DFT results

Task: estimate the r²SCAN+rVV10 result for (111)-oriented polar orthorhombic ZrO₂ (space group Pca2_1) between short-circuited nitrogen-terminated WN(0001) electrodes (6 cation layers, mismatch taken up by straining the NiAs-type WN, abrupt interfaces, no domain walls, P = 0 taken at cubic fluorite) (remark: the same calculation in HSE06 missed its lab check; an electrode reconstructed).
Answer: electron barrier (interface that the polarization points away from) 3.65 eV, electron barrier (interface that the polarization points toward) 2.74 eV, hole barrier (interface that the polarization points away from) 0.64 eV and hole barrier (interface that the polarization points toward) 1.56 eV

Q: What does RPBE on r²SCAN+rVV10 geometries give for (0001)-oriented wurtzite AlN between short-circuited silicon-terminated NiSi₂(001) electrodes (8-cation-layer film, CaF2-type NiSi₂ strained to the film lattice, abrupt monodomain model) (remark: the same calculation in HSE06 missed its lab check; an electrode reconstructed)?
A: The electron barrier (interface that the polarization points away from) is 1.25 eV, the electron barrier (interface that the polarization points toward) is 1.96 eV, the hole barrier (interface that the polarization points away from) is 3.11 eV and the hole barrier (interface that the polarization points toward) is 2.40 eV.

Task: estimate the r²SCAN+rVV10 result for (0001)-oriented wurtzite Al₀.₆₇Sc₀.₃₃N between short-circuited titanium-terminated TiN(111) electrodes (8 cation planes thick, ordered alloy with zigzag chains of the rarer cation, at +2% biaxial strain, rock-salt TiN strained to fit the film, abrupt single-domain model) (remark: the same calculation in HSE06 missed its lab check).
Answer: electron barrier (interface that the polarization points away from) 0.45 eV, electron barrier (interface that the polarization points toward) 1.50 eV, hole barrier (interface that the polarization points away from) 2.59 eV and hole barrier (interface that the polarization points toward) 1.54 eV

Task: estimate the r²SCAN+rVV10 result for a metal–ferroelectric–metal stack (P4mm PbTiO₃ (001) film, IrAl (001) electrodes with Ir termination, short-circuited) (17 cation-containing layers, TiO₂ facing the electrodes, IrAl of CsCl type strained into registry with the film, atomically abrupt, monodomain) (remark: the same calculation in HSE06 missed its lab check; the electrode is strained by up to 8.3%; carriers spilled into the film in r2SCAN+rVV10, so barriers and fields reflect a pinned band edge, not the interface).
Answer: electron barrier (interface that the polarization points away from) 0.67 eV, electron barrier (interface that the polarization points toward) -0.26 eV, hole barrier (interface that the polarization points away from) 1.33 eV and hole barrier (interface that the polarization points toward) 2.27 eV